Calculated properties

Nd2TiVO6 (C2/c), (101) surface; DFT (r2SCAN) (remark: perhaps lowered by a distortion); surface energy γ 1.28 J/m²
orthorhombic calcium manganate (Cmcm), (152) face; DFT (r2SCAN); surface energy γ 1.31 J/m²
Ti4MnGaAl2 (P4/mmm), (110) surface; DFT (r2SCAN); surface energy γ 1.70 J/m²
rhombohedral Rb4MnCl6 (R-3c), (11-20) face; r2SCAN+U+rVV10; surface energy γ 0.25 J/m²
mullite-type Bi2Fe4O9, (111) face; DFT (r2SCAN); surface energy γ 0.97 J/m²
B4 zinc(II) oxide, (10-10) face; DFT (r2SCAN); surface energy γ 1.11 J/m²
ZrNbFe2Co2Ga2 (P-4m2), (101) surface; r2SCAN+rVV10; surface energy γ 2.44 J/m²
cubic Fe4Os3Ir9 (Pm-3n), (100) face; DFT (r2SCAN); surface energy γ 3.05 J/m²